- Au₃InPd₄ [#123]: DFT-r2SCAN density 14.30 g/cm³, energy above competing phases 6 meV/atom, cohesive energy 3.94 eV/atom, states at Fermi level 0.27 per eV per atom
- BiLu₃S₆ [#206]: DFT-r2SCAN density 6.17 g/cm³, cohesive energy 5.12 eV/atom
- As₂₃BrSe₂₃TcTe₂₄ [#1]: r2SCAN+rVV10 density 5.42 g/cm³, cohesive energy 2.83 eV/atom
- Cu3Mg3HgSbO8 [R-3m]: r2SCAN+rVV10 density 6.19 g/cm³, energy above competing phases 20 meV/atom, cohesive energy 4.51 eV/atom
- InO₂Rb [#166]: r2SCAN+rVV10 density 6.30 g/cm³, cohesive energy 4.11 eV/atom
- Ag₁₂BrF₇₁V₁₂ [#6]: DFT-r2SCAN density 3.89 g/cm³, energy above competing phases 14 meV/atom, cohesive energy 4.13 eV/atom
- GeTe [#163]: optB86b-vdW density 5.60 g/cm³, energy above competing phases 28 meV/atom [experiment: GeTe (R3m): density 6.14 g/cm³]
- BaO [P63/mmc]: DFT-r2SCAN density 5.12 g/cm³, energy above competing phases 42 meV/atom, cohesive energy 5.16 eV/atom [experiment: BaO (Fm-3m): cohesive energy 5.09 eV per atom; BaO (halite, Fm-3m): density 6.09 g/cm³ (calculated from molar volume)]
- GeMg₁₀Te₁₂ [#143]: DFT-r2SCAN density 3.90 g/cm³, energy above competing phases 32 meV/atom, cohesive energy 2.99 eV/atom
- Al4Sn3Ta3S20 [P1]: DFT-r2SCAN density 4.20 g/cm³, energy above competing phases 88 meV/atom, cohesive energy 4.42 eV/atom, states at Fermi level 0.28 per eV per atom
- CoCu₄Ni₃V₄ [#10]: DFT-r2SCAN density 8.28 g/cm³, states at Fermi level 0.695 per eV per atom
- In₄Ni₃Rb [#166]: r2SCAN+rVV10 density 6.84 g/cm³, energy above competing phases 18 meV/atom, cohesive energy 3.47 eV/atom, states at Fermi level 0.65 per eV per atom
- Au₄C₃Ti₄ [#187]: DFT-r2SCAN density 11.24 g/cm³, energy above competing phases 20 meV/atom, cohesive energy 5.68 eV/atom, states at Fermi level 0.35 per eV per atom
- B₂KO₅TlZn [#2]: DFT-r2SCAN density 4.52 g/cm³, energy above competing phases 32 meV/atom, cohesive energy 5.18 eV/atom
- BaHf₂O₆Sr [#123]: DFT-r2SCAN density 7.89 g/cm³, energy above competing phases 19 meV/atom, cohesive energy 6.99 eV/atom
- BaNbO₆SrZr [#148]: DFT-r2SCAN density 5.73 g/cm³, cohesive energy 6.55 eV/atom